[DFT-r2SCAN] AuCo2Y6 in Immm, orthorhombic: mean Bader charge (Y) = 1.13 e, mean Bader charge (Co) = -2.03 e, mean Bader charge (Au) = -2.70 e
[DFT-r2SCAN] F6KNb in P42/mcm, tetragonal: mean Bader charge (K) = 0.93 e, mean Bader charge (Nb) = 3.17 e, mean Bader charge (F) = -0.68 e
[r2SCAN+rVV10] GeHg2S4 in I-42m, tetragonal: mean Bader charge (Hg) = 0.60 e, mean Bader charge (Ge) = 1.42 e, mean Bader charge (S) = -0.66 e
[DFT-r2SCAN] orthorhombic Ba2O7P2: mean Bader charge (Ba) = 1.69 e, mean Bader charge (P) = 3.86 e, mean Bader charge (O) = -1.59 e
[DFT-r2SCAN] Cu2MgZn6 in Immm, orthorhombic: mean Bader charge (Mg) = 1.56 e, mean Bader charge (Cu) = -0.10 e, mean Bader charge (Zn) = -0.23 e
[DFT-r2SCAN] Ce2Rh6P in Fm-3m: mean Bader charge (Ce) = 1.51 e, mean Bader charge (Rh) = -0.52 e, mean Bader charge (P) = 0.07 e
[r2SCAN+rVV10] Bi2TeSI2 in Pm: mean Bader charge (Bi) = 1.09 e, mean Bader charge (Te) = -0.42 e, mean Bader charge (S) = -0.85 e, mean Bader charge (I) = -0.46 e
[r2SCAN+rVV10] C17H12Cl2FeO in P-1, triclinic: mean Bader charge (Fe) = 0.84 e, mean Bader charge (H) = 0.09 e, mean Bader charge (C) = -0.02 e, mean Bader charge (O) = -1.19 e, mean Bader charge (Cl) = -0.23 e